Calculated properties

bare, unpassivated (001) surface of the monoclinic polymorph of HfO2, N atom (bonded to 2 C and Hf, and to Hf of the surface; N-C 1.47 Å, N-Hf 2.29 Å, N-surface Hf 2.22 Å) of intact adsorbed HfCp(NMe2)3, at a coverage of 0.95/nm² | r²SCAN+rVV10 (remark: the surface is metastable, as it has a lower form; partly dissociated, with a bond stretched by over 18%; a bond of the surface opens) | height h above the top non-H atom of the adsorbate-free slab 1.6 angstrom
clean AlN(10-10) slab, O atom (bonded to C; one of 2 alike) of intact adsorbed Mo(CO)6, at a coverage of 1.08/nm² | HSE06 ΔSCF on r²SCAN+rVV10 geometries (remark: not checked against measurements; a bond of the surface opens) | core-level O 1s binding-energy shift relative to O bonded to C in gaseous hexacarbonylmolybdenum -2.62 eV
bixbyite In2O3 in No. 206, fluorine–hydrogen defect pair (F(i)–H(i)), total magnetic moment 1 μB for q = +1 and 0 μB for q = 0 | HISS (remark: such values missed their lab check) | vertical photoluminescence energy for electron capture at charge +1 1.58 eV
β-Si3N4(0001) with 6.0 NH2 and 6.0 NH per nm², band of the N-H stretch of weakly hydrogen-bonded NH bonded to two Si (one mode per cell) at the reacting site before the step N-H* + Ru(EtCp)(dmpd) → N-Ru(EtCp)* + Hdmpd (dmpd = 2,4-dimethylpentadienyl), 1.5 nm² cell | PBEsol (remark: such values missed their lab check in r2SCAN+rVV10) | harmonic frequency ω 3162 cm^-1
an O vacancy holding one H in amorphous In-Sn-Zn oxide (In:Sn:Zn = 4:1:1), 9 sampled sites that can trap electrons, Fermi level at the conduction band minimum | HSE06 (relaxed in HSE06) (remark: a learned potential made the glass; not checked against measurements) | percentage of sites favoring the +1 charge state energetically 100 %
Ir interstitial in a-Nb2O5, defect charge +3, ensemble average over cells | PBEsol on r²SCAN geometries (remark: not checked against measurements; a learned potential made the glass; a lower path may be missing; a saddle is unconfirmed; the glass settles at the lowest site, which raises the barrier) | overall barrier to travel 10 Å from the most stable position 2.88 eV
amorphous In-Ga oxide (In:Ga = 1:5), Ga atom (bonded to 5 O; 2.97 Å from the defect) at interstitial H (charge +1; as a hydroxyl; nearest metals Ga at 2.3 Å, Ga at 2.5 Å, Ga at 2.6 Å, Ga at 3.0 Å and Ga at 3.2 Å) | r2SCAN (remark: such values missed their lab check; a learned potential made the glass) | ⁷¹Ga quadrupole coupling constant (C_Q) -5.8 MHz | EFG asymmetry parameter η 0.57
atomic H adsorbed on Si-terminated MnP-type RhSi(011) (axes b < a < c) precovered with 8.2 I per nm², A = 1.58 nm² | optB88-vdW//rev-vdW-DF2 (remark: the same calculation in rev-vdW-DF2 missed its lab check on clean surfaces) | formation energy with H2(g) as the reference state -0.17 eV | adsorption energy difference from the bare surface (positive if weaker) 0.15 eV
non-polar orthorhombic (Pbcn) Hf0.5Zr0.5O2 with La on 3.12% of the cation sites and H on 1.56% of the anion sites, stress-free, one quasi-random Zr16Hf15LaO63H cell | r2SCAN (remark: not checked against measurements) | minimum pseudocubic lattice parameter 4.977 angstrom | pseudocubic lattice parameter bpc, with apc ≤ bpc ≤ cpc 5.233 angstrom | longest cell edge in the pseudocubic setting 5.722 angstrom
amorphous Ga-Zn oxide (Ga:Zn = 1:1), Ga atom (bonded to 4 O; 3.35 Å from the defect) at an O vacancy (charge +2; the missing O was bonded to 2 Ga and 1 Zn; nearest metals Ga at 1.8 Å, Zn at 2.5 Å, Ga at 2.6 Å, Ga at 2.7 Å and Ga at 3.4 Å) | LAK on r²SCAN geometries (remark: such values missed their lab check; a learned potential made the glass; includes a lasting rearrangement of the glass; the sign means little, as η is near 1) | ⁷¹Ga quadrupole coupling constant (C_Q) -18.4 MHz
the aqueous oxidation of the Si-Sn bond of SiH3-SnH3 (a cluster model of SiGeSn) by HO2⁻, 3 further explicit waters, etchant at 1 mol/L, multistep oxidation | LC-ωPBE-D3(BJ)/SMD//B3LYP-D4 (remark: this method missed its lab check; no saddle was found, so a constrained structure stands in for it; in ωB97M-V/SMD it lies below a neighboring minimum, so is no barrier from that side) | Gibbs energy at 25 °C of the second transition state, where the silicon–tin bond breaks, referenced to infinitely separated reactants 26.2 kJ mol⁻¹
Ge–F bond cleavage in Ge(OH)3-F by HF in aqueous solution, associative alternative to the lowest reaction path identified, at 1 M etchant with 3 more explicit waters | r²SCAN-D4/SMD//B3LYP-D4 (remark: this method missed its lab check) | Gibbs free energy of activation ΔG‡ at 25 °C for the greatest climb from the reactants or any previously reached minimum 38.6 kJ mol⁻¹